Computed values

- BaSrGa4O8 (space group Imm2): HSE optical permittivity ε_opt 3.11, refractive index (RI) 1.76, birefringence Δn 0.040, below-gap reflectance 0.076, electronic polarizability αe 20.3 Å³ per formula unit
- potassium hexafluorophosphate (space group R-3), electrons as charge carriers: r²SCAN + spin-orbit coupling thermopower S with 1e+18 carriers/cm³ at 600 K -519 uV/K, thermopower S with 1e+19 carriers/cm³ at 600 K -323 uV/K, thermopower S with 1e+20 carriers/cm³ at 600 K -143 uV/K
- LaCu3S3 (space group P-31m): r²SCAN optical permittivity ε_opt 8.85, vibrational part of the static dielectric constant 6.19, refractive index (RI) 2.98, birefringence Δn 0.188, below-gap reflectance 0.247, electronic polarizability αe 22.7 Å³ per formula unit
- Ca2SeS (space group R-3m), holes: HSE06 + spin-orbit coupling thermopower S with 1e+18 carriers/cm³ at 600 K 568 uV/K, thermopower S with 1e+19 carriers/cm³ at 600 K 373 uV/K, thermopower S with 1e+20 carriers/cm³ at 600 K 198 uV/K, thermopower S with 1e+21 carriers/cm³ at 600 K 77 uV/K
- AgCuAl2S4 (space group I-42m), mobile holes (h⁺): HSE06 + spin-orbit coupling thermopower S with 1e+18 carriers/cm³ at 600 K 702 uV/K, thermopower S with 1e+19 carriers/cm³ at 600 K 504 uV/K, thermopower S with 1e+20 carriers/cm³ at 600 K 310 uV/K, thermopower S with 1e+21 carriers/cm³ at 600 K 151 uV/K
- SrWF6 (space group P-1): r²SCAN+U computed energy band gap 2.53 eV
- cubic perovskite CsYbF3 (space group Pm-3m), electrons: r²SCAN + spin-orbit coupling (remark: The undoped crystal's own electrons and holes change the coefficient by 10 μV/K or more up to 10²⁰ per cm³ at 300 K, up to 10²⁰ at 600 K and up to 10²¹ at 900 K, and the second set's often at heavier doping and lower temperature too. Those values hang on the gap, and on giving electrons and holes the same relaxation time. r2SCAN can close a real gap. HSE06 gives these bands a gap of 1.18 eV) peak thermoelectric power factor per relaxation time at 300 K 5.4 ×10¹⁰ W/(m K² s), peak thermoelectric power factor per relaxation time at 600 K 5.6 ×10¹⁰ W/(m K² s), peak thermoelectric power factor per relaxation time at 900 K 9.4 ×10¹⁰ W/(m K² s)
- LaYCu2O2Se2 (space group P4mm), electrons as charge carriers: r²SCAN + spin-orbit coupling peak thermoelectric power factor per relaxation time at 300 K 8.9 ×10¹⁰ W/(m K² s), peak thermoelectric power factor per relaxation time at 600 K 28 ×10¹⁰ W/(m K² s), peak thermoelectric power factor per relaxation time at 900 K 47 ×10¹⁰ W/(m K² s)
- Y6ScSe8 (space group Fm-3m): r²SCAN rms Fermi velocity 0.66 ×10⁶ m/s, ω_log 14 meV, Allen–Dynes root-mean-square phonon frequency ω2 16 meV, product λ⟨ω²⟩ of electron-phonon coupling strength and mean-square phonon energy 100 meV², phonon energy at which the cumulative electron-phonon coupling λ(ω) reaches half its total 13 meV, phonon cutoff energy 27 meV
- RbGaCr2O8 (space group C2/m): r²SCAN average on-site IFC (Rb) 31 N/m, average on-site IFC (Ga) 247 N/m, average on-site IFC (Cr) 1011 N/m, average on-site IFC (O) 281 N/m
- BaGa2O3S (space group Imm2), mobile holes (h⁺): r²SCAN + spin-orbit coupling (remark: The holes are so heavy that they may hop rather than move in bands, which the calculation assumes) thermopower S with 1e+18 carriers/cm³ at 300 K 737 uV/K, thermopower S with 1e+19 carriers/cm³ at 300 K 539 uV/K, thermopower S with 1e+20 carriers/cm³ at 300 K 340 uV/K, thermopower S with 1e+21 carriers/cm³ at 300 K 138 uV/K
- CoMn3O8 (space group R-3m): r²SCAN+U+rVV10 average on-site IFC (Co) 506 N/m, average on-site IFC (Mn) 459 N/m, average on-site IFC (O) 253 N/m
- Ba2Mn2Sb2O (space group P63/mmc), 600 K: r²SCAN+rVV10 50% thermal conductivity accumulation frequency 52 cm⁻¹, 90% thermal conductivity accumulation frequency 90 cm⁻¹
- SrAlON (space group Pca21): r²SCAN optical permittivity ε_opt 3.86, vibrational part of the static dielectric constant 8.93, refractive index (RI) 1.96, birefringence Δn 0.048, below-gap reflectance 0.106, electronic polarizability αe 6.63 Å³ per formula unit
- Ba3SrO4 (space group Cmmm), holes: HSE06 + spin-orbit coupling peak thermoelectric power factor per relaxation time at 300 K for a thermopower magnitude of 100 μV/K or more 15 ×10¹⁰ W/(m K² s)
- IrSi3P3 (space group P21), holes: HSE06 + spin-orbit coupling peak thermoelectric power factor per relaxation time at 300 K 13 ×10¹⁰ W/(m K² s), peak thermoelectric power factor per relaxation time at 600 K 24 ×10¹⁰ W/(m K² s), peak thermoelectric power factor per relaxation time at 900 K 28 ×10¹⁰ W/(m K² s)